Computed values

Compound, System, Method, Remark, Result
bond scission of adsorbed Al(CH3)I2 that gives Al(CH3)I* and I* on molybdenum (111), -, r2SCAN+rVV10//rev-vdW-DF2, this method puts whole depositions too far uphill, "energy change of the surface reaction, each species adsorbed on its own -0.65 eV"
hydrogen-terminated Si(110) surface, "reaction SiHCl3(g) + H* → SiHCl2* + HCl(g) (exchange with a surface group; the two bonds swap partners) at a surface Si atom, slab model with a 1.25 nm² lateral cell", r2SCAN+rVV10, not checked against measurements, "E_a (relative to the adsorbed state) 2.48 eV; TS energy vs. separated reactants 2.21 eV; reverse barrier from the adsorbed products 1.62 eV; overall activation energy, largest rise from any state to a later one, with desorption included 2.48 eV"